{"formula": "Ba₂Sb₂Te₅", "sg": "P2₁", "xc": "r2SCAN", "E_f [eV/atom]": -1.00}